Simulation summary

[r2SCAN meta-GGA] CeNF (P4/nmm), calculated at 600 K: κ_ph = 4.2 W m-1 K-1, isotopically pure lattice thermal conductivity = 4.2 W m-1 K-1, lattice thermal conductivity κ_L for 100 nm grains = 3.7 W m-1 K-1, phonon thermal diffusivity = 1.6 mm²/s, constant-volume volumetric heat capacity ρc_v = 2.70 MJ/(m³ K), heat-capacity-weighted mean anharmonic linewidth relative to frequency (%) = 5.1
[PBEsol+SOC] pyrite-type palladium diantimonide: phonon cutoff energy = 24 meV
[HSE06+SOC] BiN2F3 (P21/m), electrons: Seebeck coefficient (1e+18 cm⁻³ doping, 300 K) = -686 μV K⁻¹, Seebeck coefficient (1e+19 cm⁻³ doping, 300 K) = -488 μV K⁻¹, Seebeck coefficient (1e+20 cm⁻³ doping, 300 K) = -292 μV K⁻¹, Seebeck coefficient (1e+21 cm⁻³ doping, 300 K) = -111 μV K⁻¹
[r2SCAN meta-GGA] Tb3Mn2C6 (P63/m): vibrational Helmholtz free energy at 50 K = 75 meV/atom, vibrational Helmholtz free energy at 100 K = 73 meV/atom, vibrational Helmholtz free energy at 200 K = 62 meV/atom, vibrational Helmholtz free energy at 298 K = 44 meV/atom, vibrational Helmholtz free energy at 600 K = -45 meV/atom, vibrational Helmholtz free energy at 1000 K = -218 meV/atom
[r²SCAN+rVV10] Al2TeSe4 (I4/m): avg. on-site spring constant k of Al = 165 N/m, avg. on-site spring constant k of Te = 79 N/m, avg. on-site spring constant k of Se = 127 N/m
[r²SCAN+U] Bi2ZnFeO6 (R3): avg. on-site spring constant k of Bi = 188 N/m, avg. on-site spring constant k of Zn = 120 N/m, avg. on-site spring constant k of Fe = 225 N/m, avg. on-site spring constant k of O = 132 N/m
[r²SCAN+U] AlCrW2O8 (P2/c), calculated at 600 K: cubic anharmonic force as a percentage of the harmonic force at classical thermal displacements = 20, percentage contribution of four-phonon processes to the scattering of heat-carrying phonons = 6, tunnelling contribution as a percentage of thermal conductivity = 15
[r²SCAN+rVV10 and r²SCAN] InGa2As3 (Cc) (remark: signs depend on the cell's orientation): e11 coefficient = -0.12 C/m2, e12 coefficient = 0.12 C/m2, e13 coefficient = 0.00 C/m2, e15 coefficient = -0.09 C/m2, e24 coefficient = -0.08 C/m2, e26 coefficient = 0.11 C/m2
[r²SCAN and r²SCAN+rVV10] Cu2SO4 (Fddd): optical dielectric constant = 3.76, ionic dielectric constant = 3.90, refraction index = 1.94, double refraction = 0.162, optical reflectivity at photon energies below E_g = 0.102, high-frequency polarizability α_∞ = 9.72 Å³ per formula unit
[r²SCAN+U] VP2O7 (Fdd2), calculated at 600 K: heat-carrier mean free path (median) = 1.7 nm, median speed of heat-carrying phonons = 2.6 km/s, median lifetime of the phonons responsible for heat conduction = 0.75 ps
[r2SCAN meta-GGA] MgZn2CrN4 (Pmn21) (remark: signs depend on the cell's orientation): e15 coefficient = 0.09 C/m2, e24 coefficient = 0.54 C/m2, e31 coefficient = 0.61 C/m2, e32 coefficient = 0.28 C/m2, e33 coefficient = -0.82 C/m2
[r2SCAN meta-GGA] wurtzite beryllium sulfide: gravimetric heat capacity at constant volume (298 K) = 0.879 J/g·K
[r2SCAN meta-GGA] SrSnTa2O7 (I-4m2) (remark: has imaginary modes; without LO-TO splitting): highest optical phonon frequency at Γ = 753 cm-1
[HSE06+SOC] CuSiAsS (R3m): undoped a-axis Seebeck coefficient at 600 K = -336 μV K⁻¹, undoped a-axis Seebeck coefficient at 900 K = -273 μV K⁻¹, undoped thermopower at 600 K with ∇T along c = -325 μV K⁻¹, undoped thermopower at 900 K with ∇T along c = -187 μV K⁻¹
[r²SCAN+SOC] SrAl2H2 (P-3m1) (remark: The undoped crystal's own electrons and holes change the coefficient by 10 μV/K or more up to 10²⁰ per cm³ at 300 K, up to 10²⁰ at 600 K and up to 10²⁰ at 900 K, and the second set's often at heavier doping and lower temperature too. Those values, of which some even have their sign reversed, hang on the overlap, and on giving electrons and holes the same relaxation time. r2SCAN can close a real gap. HSE06 gives these bands no gap): undoped a-axis Seebeck coefficient at room temperature = -8 μV K⁻¹, undoped a-axis Seebeck coefficient at 600 K = -11 μV K⁻¹, undoped a-axis Seebeck coefficient at 900 K = -10 μV K⁻¹, undoped thermopower at room temperature with ∇T along c = -48 μV K⁻¹, undoped thermopower at 600 K with ∇T along c = -83 μV K⁻¹, undoped thermopower at 900 K with ∇T along c = -105 μV K⁻¹
[r2SCAN meta-GGA] aluminum monoxycarbide (Al2CO) (P-4m2), calculated at 600 K: lattice thermal conductivity along the a axis within a single 100 nm grain = 19 W m-1 K-1, b-axis κ_ph within one 100 nm crystallite = 19 W m-1 K-1, intragranular κ_lat along the c axis (grain size 100 nm) = 13 W m-1 K-1